Simulation summary

Calculations on Ba3Pd6In5 (space group Immm) with r²SCAN yield a perceptual lightness L* of 77, a CIE a* of 1, a CIELAB b* of 3 and a chroma C* of 3. Calculations on SrCu$_{3}$Ag$_{2}$ (space group P6/mmm) with r²SCAN yield a perceptual lightness L* of 83, a CIE a* of 7, a CIELAB b* of 6 and a chroma C* of 9. Calculations on Sr$_{2}$Pt$_{3}$CuGe$_{4}$ (space group P$\bar{4}$m2) with r²SCAN yield a perceptual lightness L* of 81, a CIE a* of 2, a CIELAB b* of 11 and a chroma C* of 11. Calculations on LaPdAl (space group P-62m) with r²SCAN yield a perceptual lightness L* of 80, a CIE a* of -6, a CIELAB b* of 8 and a chroma C* of 11. With r²SCAN, we obtain for Ni$_{8}$BAs$_{2}$ (space group C2/m) a perceptual lightness L* of 77, a CIE a* of 0.00, a CIELAB b* of 4 and a chroma C* of 4. With r²SCAN, we obtain for Pt4Cu3Ga (space group I4/mmm) a perceptual lightness L* of 80, a CIE a* of 1, a CIELAB b* of 2 and a chroma C* of 2. Calculations on Sr$_{3}$Rh$_{4}$Ge$_{4}$ (space group I$\bar{4}$3m) with r²SCAN yield a perceptual lightness L* of 71, a CIE a* of 4, a CIELAB b* of -4 and a chroma C* of 6. With r2SCAN+rVV10, we obtain for Ag2AuTe2 (space group C2/m) a perceptual lightness L* of 71, a CIE a* of 4, a CIELAB b* of 2 and a chroma C* of 4. With r²SCAN, we obtain for Hf$_{4}$MnIr$_{3}$ (space group I4/mmm) a perceptual lightness L* of 77, a CIE a* of 0.00, a CIELAB b* of 2 and a chroma C* of 2. Calculations on hexagonal barium vanadium sulfide with r²SCAN yield a perceptual lightness L* of 58, a CIE a* of -5, a CIELAB b* of 2 and a chroma C* of 6. Calculations on MnAuSn (space group F-43m) with r²SCAN yield a perceptual lightness L* of 69, a CIE a* of -1, a CIELAB b* of -6 and a chroma C* of 7. Calculations on ordered NiGa$_{0.75}$Al$_{0.25}$ (space group R3) with r²SCAN yield a perceptual lightness L* of 78, a CIE a* of -2, a CIELAB b* of 4 and a chroma C* of 4. With r²SCAN, we obtain for C40 HfSn$_{2}$ a perceptual lightness L* of 80, a CIE a* of 1, a CIELAB b* of 0.00 and a chroma C* of 1. With r²SCAN, we obtain for Au$_{7}$Ga$_{3}$ (space group P6$_{3}$mc) a perceptual lightness L* of 87, a CIE a* of -1, a CIELAB b* of 3 and a chroma C* of 3. Calculations on CaSn (space group Cmcm) with r²SCAN yield a perceptual lightness L* of 74, a CIE a* of 0.00, a CIELAB b* of 0.00 and a chroma C* of 1. Calculations on Hf$_{4}$Ni$_{3}$P$_{8}$ (space group P$\bar{4}$m2) with r²SCAN yield a perceptual lightness L* of 77, a CIE a* of 1, a CIELAB b* of 3 and a chroma C* of 3.